First-principles data

At the PBEsol on HSE06 geometries level, Sc replacing Hf (Sc_Hf) in polar orthorhombic hafnia (Pca2₁) (charge +1, spin 1, about C1 symmetry, nucleus: O with 3 Hf at 2.06 to 2.16 Å, 2.67 Å from the atom with the most spin) (remark: a lower, rearranged state exists; the electron may be partly the host's own) shows an a_iso(¹⁷O) of -2.08 MHz, a ¹⁷O anisotropic HFCC A_aniso (A∥ = A_iso + 2A_aniso) of -6.96 MHz, an e²qQ/h for ¹⁷O of 0.82 MHz and a Voronoi spin population of the atom of 0.090 electrons.

According to DD-PBE0 on HSE06 geometries, Ni replacing Al (Ni_Al) in alpha-aluminum oxide (charge -2, spin 1/2, about C1 symmetry, nucleus: O with 3 Al at 1.77 to 1.87 Å, 2.37 Å from the atom with the most spin) has an a_iso(¹⁷O) of -0.28 MHz, a ¹⁷O anisotropic HFCC A_aniso (A∥ = A_iso + 2A_aniso) of -1.25 MHz, an e²qQ/h for ¹⁷O of 3.14 MHz and a Voronoi spin population of the atom of 0.001 electrons.

At the HSE level, the N-Ti pair (N_O–Ti_Hf) in zircon-type hafnium orthosilicate (charge 0, spin 1/2, about Cs symmetry, nucleus: O with 1 Si at 1.63 Å and 2 Hf at 2.11 to 2.28 Å, 2.86 Å from the atom with the most spin, mean of 2 alike) shows an a_iso(¹⁷O) of -6.22 MHz, a ¹⁷O anisotropic HFCC A_aniso (A∥ = A_iso + 2A_aniso) of -3.14 MHz, a Voronoi spin population of the atom of 0.018 electrons, a net s-electron spin within the atom's projector augmented-wave sphere of 0.001 electrons and a site-projected net spin of p character (PAW sphere) of 0.014 electrons.

According to HSE, the C-Sr pair (C_O–Sr_Zr) in monoclinic zirconium dioxide (charge +1, spin 1/2, on the O site with 3 Zr at a mean 2.09 Å, about C1 symmetry, nucleus: O with 4 Zr at 2.13 to 2.28 Å, 3.09 Å from the atom with the most spin) (remark: this charge is never the stable one) has an a_iso(¹⁷O) of -6.03 MHz, a ¹⁷O anisotropic HFCC A_aniso (A∥ = A_iso + 2A_aniso) of -4.25 MHz, an e²qQ/h for ¹⁷O of 0.39 MHz, a ηQ of 0.81, a Voronoi spin population of the atom of 0.031 electrons and a net s-electron spin within the atom's projector augmented-wave sphere of 0.001 electrons.

At the DD-PBE0 on HSE06 geometries level, Ti on Mg's site next to interstitial H in MgO (Fm-3m) (charge -1, spin 1, about C3v symmetry, nucleus: O with 5 Mg at 2.05 to 2.12 Å and 1 Ti at 2.23 Å, 2.23 Å from the atom with the most spin, mean of 3 alike) shows an a_iso(¹⁷O) of 0.78 MHz, a ¹⁷O anisotropic HFCC A_aniso (A∥ = A_iso + 2A_aniso) of -0.90 MHz, an e²qQ/h for ¹⁷O of -0.14 MHz and a Voronoi spin population of the atom of 0.032 electrons.